Computed values

At the r2SCAN+rVV10 level, Ge₃As₂Te₆ (R3m, #160) shows a nearest neighbours (Ge–Te) of 2.77 Å and a nearest neighbours (As–Te) of 2.84 Å. At the r2SCAN+rVV10 level, boron monoselenide (R3̄m, #166) shows a nearest neighbours (B–B) of 1.68 Å and a nearest neighbours (B–Se) of 2.09 Å. According to r2SCAN+U, Ba₄CoNbO₈ (Cmmm, #65) has a nearest neighbours (Co–O) of 1.93 Å, a nearest neighbours (Nb–O) of 1.98 Å and a nearest neighbours (Ba–O) of 2.68 Å. At the r²SCAN level, Pd(SeO3)2 (P21/c) shows a nearest neighbours (Se–O) of 1.72 Å and a nearest neighbours (Pd–O) of 1.99 Å. At the r2SCAN+U+rVV10 level, ZnCr2F12 (P-1) shows a nearest neighbours (Cr–F) of 1.70 Å and a nearest neighbours (Zn–F) of 1.99 Å. At the r2SCAN+rVV10 level, BaSrAuN (Cmcm, #63) shows a nearest neighbours (Sr–N) of 2.58 Å, a nearest neighbours (Ba–N) of 2.69 Å and a nearest neighbours (Au–Au) of 3.14 Å. According to r²SCAN, LiAl(CN₂)₂ (Pbcn, #60) has a nearest neighbours (C–N) of 1.21 Å, a nearest neighbours (Al–N) of 1.98 Å and a nearest neighbours (Li–N) of 2.22 Å. At the r²SCAN level, Gd2CF2 (P-3m1) shows a nearest neighbours (Gd–F) of 2.42 Å and a nearest neighbours (Gd–C) of 2.55 Å. According to r²SCAN, SnNb2O6 (R3m) has a nearest neighbours (Nb–O) of 1.82 Å and a nearest neighbours (Sn–O) of 2.17 Å. At the r2SCAN+rVV10 level, NaCl-type plutonium monotelluride shows a nearest neighbours (Pu–Te) of 3.15 Å. At the r²SCAN level, YVO₂(SeO₃)₂ (Aem2, #39) shows a nearest neighbours (V–O) of 1.60 Å, a nearest neighbours (Se–O) of 1.71 Å and a nearest neighbours (Y–O) of 2.31 Å. At the r2SCAN+rVV10 level, Ba2TeF2 (I4/mmm) shows a nearest neighbours (Ba–F) of 2.64 Å and a nearest neighbours (Ba–Te) of 3.67 Å.